Calculated properties

Formula & Space group & Case & Method & Remark & Result \\
\hline
CsRbLi$_{2}$Se$_{2}$ & P4mm, tetragonal & neutral vacant selenium site (site 1 of 2), 48-atom cell, from the pure elements & DFT-LDA & doubtful: it includes the strain energy of another functional's geometry & formation energy 4.30 eV \\
NiBi$_{2}$O$_{6}$(001) surface & P4$_{2}$/mnm, tetragonal & 4.9 Å film & GGA-PBEsol & - & magnetic moment per atom 0.22 μB per atom \\
BeZn$_{3}$SeTe$_{3}$ & Cm, monoclinic & - & HSE & - & unit-cell parameter a 15.43 Å; lattice constant b 4.171 Å; c-axis length 7.230 Å; density 5.366 g/cm^3; average nearest-neighbor distance 2.478 Å; β angle of the conventional unit cell 117.5 degrees \\
Li & Immm, orthorhombic & substitutional hafnium atom, 1 in 48 & r²SCAN & - & density of states within about 0.4 eV of the Fermi energy 0.485 states/eV per atom \\